Simulation summary

Task: estimate the optB88-vdW//r2SCAN+rVV10 result for the reaction O-[C3H9Si]* + Mo(NMe2)4 → O-Mo(NMe2)3* + [C3H9Si]NMe2 (Mo(NMe2)4 = tetrakis(dimethylamido)molybdenum) at a full inhibitor layer of (dimethylamino)trimethylsilane (bound by SiMe3(NMe2) + H* → SiC3H9* + C2H7N; 2.8 per nm²) on amorphous SiO2 with 4.1 OH per nm² (1.45 nm² cell) (remark: not checked against measurements; one patch of a glass that a learned potential made; the slab has a lower form).
Answer: apparent barrier (transition state vs. separated reactants) 1.99 eV, E<sub>a</sub> from the adsorbed state 2.76 eV and overall reaction energy, separated reactants to separated products -0.02 eV